Calculated properties

- amorphous In-Ga oxide (In:Ga = 1:5), Ga atom (bonded to 4 O; 2.05 Å from the defect) at an O vacancy (charge 0; the missing O was bonded to 1 In and 2 Ga; nearest metals Ga at 1.6 Å, Ga at 2.1 Å, In at 2.2 Å, Ga at 3.0 Å and Ga at 3.3 Å): DFT-r2SCAN (remark: not checked against measurements; a learned potential made the glass; with the core hole its sign may differ) initial-state chemical shift of the Ga 1s binding energy from its mean in the defect-free film 0.14 eV, ΔE_B(Ga 1s, initial state) with respect to the same site in the defect-free cell 0.37 eV
- amorphous In-Ga-O with In:Ga = 2:1, Ga atom (with a share of the trapped electrons; neighbours O at 1.83, 1.88 and 1.90 Å; nearest metal In at 2.95 Å; 2.68 Å from the defect) at an O vacancy holding one H (charge -1; as H on metal; the missing O was bonded to 4 In; nearest metals In at 2.1 Å, In at 2.2 Å, In at 2.3 Å, In at 2.4 Å and Ga at 2.7 Å): DFT-r2SCAN (remark: not checked against measurements; a learned potential made the glass; it may ionize in a larger cell; metals trap two of the electrons, and in HSE06 such forms are almost never as stable as charge +1; without the cell's charged background, about 0.2 eV higher per unit of positive charge; with the core hole its sign may differ) initial-state chemical shift of the Ga 1s binding energy from its mean in the defect-free film -0.18 eV, ΔE_B(Ga 1s, initial state) with respect to the same site in the defect-free cell 0.14 eV
- a-InGaZnO (In:Ga:Zn = 1:2:1), Ga atom (bonded to 4 O; 3.16 Å from the defect) at an O vacancy (charge +2; the missing O was bonded to 1 In and 2 Ga; nearest metals In at 2.4 Å, Ga at 2.4 Å, Zn at 2.7 Å, Zn at 2.8 Å and Zn at 3.0 Å): DFT-r2SCAN (remark: not checked against measurements; a learned potential made the glass; without the cell's charged background, about 0.2 eV higher per unit of positive charge; with the core hole its sign may differ) initial-state chemical shift of the Ga 1s binding energy from its mean in the defect-free film -0.10 eV, ΔE_B(Ga 1s, initial state) with respect to the same site in the defect-free cell 0.09 eV
- amorphous In-Ga-Zn oxide (In:Ga:Zn = 2:3:1), Ga atom (bonded to 5 O; 2.54 Å from the defect) at an O vacancy holding one H (charge +1; as H on metal; the missing O was bonded to 2 In and 2 Ga; nearest metals Ga at 1.9 Å, In at 2.3 Å, Ga at 2.5 Å, In at 2.8 Å and Ga at 3.6 Å): DFT-r2SCAN (remark: not checked against measurements; a learned potential made the glass; without the cell's charged background, about 0.2 eV higher per unit of positive charge; with the core hole its sign may differ) initial-state chemical shift of the Ga 1s binding energy from its mean in the defect-free film 0.04 eV, ΔE_B(Ga 1s, initial state) with respect to the same site in the defect-free cell 0.14 eV
- amorphous Ga-Zn-O with Ga:Zn = 1:1, Ga atom (bonded to 4 O; 1.98 Å from the defect) at an O vacancy (charge 0; the missing O was bonded to 2 Ga and 1 Zn; nearest metals Ga at 1.4 Å, Zn at 1.9 Å, Ga at 2.0 Å, Ga at 3.3 Å and Ga at 3.4 Å): DFT-r2SCAN (remark: not checked against measurements; a learned potential made the glass; with the core hole its sign may differ) initial-state chemical shift of the Ga 1s binding energy from its mean in the defect-free film 0.24 eV, ΔE_B(Ga 1s, initial state) with respect to the same site in the defect-free cell 0.17 eV
- amorphous Ga-Zn-O with Ga:Zn = 2:1, Ga atom (bonded to 4 O; 3.97 Å from the defect) at interstitial H (charge -1; as a hydroxyl; nearest metals Ga at 2.4 Å, Zn at 2.5 Å, Zn at 3.1 Å, Ga at 3.1 Å and Zn at 3.2 Å): DFT-r2SCAN (remark: not checked against measurements; a learned potential made the glass; it may ionize in a larger cell; metals trap two of the electrons; without the cell's charged background, about 0.2 eV higher per unit of positive charge; with the core hole its sign may differ) initial-state chemical shift of the Ga 1s binding energy from its mean in the defect-free film 0.25 eV, ΔE_B(Ga 1s, initial state) with respect to the same site in the defect-free cell -0.16 eV
- amorphous Ga-Zn-O with Ga:Zn = 5:1, Ga atom (bonded to 4 O; 3.15 Å from the defect) at interstitial H (charge +1; as a hydroxyl; nearest metals Ga at 2.3 Å, Ga at 2.4 Å, Ga at 2.7 Å, Ga at 2.9 Å and Ga at 3.1 Å): DFT-r2SCAN (remark: not checked against measurements; a learned potential made the glass; without the cell's charged background, about 0.2 eV higher per unit of positive charge; with the core hole its sign may differ) initial-state chemical shift of the Ga 1s binding energy from its mean in the defect-free film 0.68 eV, ΔE_B(Ga 1s, initial state) with respect to the same site in the defect-free cell 0.03 eV
- amorphous In-Ga-O with In:Ga = 1:2, Ga atom (bonded to 5 O; to 4 O without the defect; 2.56 Å from the defect) at interstitial H (charge -1; as a hydroxyl; nearest metals Ga at 2.5 Å, Ga at 2.6 Å, In at 2.6 Å, Ga at 2.8 Å and In at 2.8 Å): DFT-r2SCAN (remark: not checked against measurements; a learned potential made the glass; metals trap two of the electrons, and in HSE06 such forms are almost never as stable as charge +1; includes a lasting rearrangement of the glass; without the cell's charged background, about 0.2 eV higher per unit of positive charge; with the core hole its sign may differ) initial-state chemical shift of the Ga 1s binding energy from its mean in the defect-free film 0.32 eV, ΔE_B(Ga 1s, initial state) with respect to the same site in the defect-free cell 0.14 eV